Calculated properties

hydroxylated α-Al2O3(0001) slab carrying 15.3 bridging OH groups per square nanometer of surface, Al atom (in C3H7AlO; bonded to O, and to 3 O of the surface) of the adsorbed product of the step O-H* + O-AlMe(OiPr)* → (O)2Al(OiPr)* + CH4 (earlier: AlMe2(OiPr) monomer binds at O-H and loses Me as CH4), surface concentration Γ = 0.73 nm⁻²; r²SCAN on r²SCAN+rVV10 geometries (remark: the product may have lower forms); Bader charge of Al (ground state) 2.47 e; Bader charge of Al (with the core hole, counting its charge) 2.94 e; adsorbate's gain of Bader electrons with the core hole (which overstates the charge transfer) 0.36
wurtzite aluminum nitride, V_N–O_N complex, charge 0, atom: Al with 2 N at 1.92 to 1.93 Å and 1 O at 2.10 Å, 1.8 Å from the defect; r2SCAN; Bader charge of Al (ground state) 1.10 e; change in the Bader charge of Al (from the perfect crystal) -1.30 e